DFT results

GeSi10C (P3m1, no. 156) was studied in DFT (LDA), where its volume equals 18.1 A^3/atom.

cesium rubidium telluride (CsRbTe) (P4/nmm, no. 129) (+3% biaxial strain parallel to (001)) was studied in PBEsol+D3(BJ)-ATM, where its volume equals 51.5 A^3/atom.